W3Se5Te, isolated sheet | PBE0@PBE | calculated band gap: 2.5 eV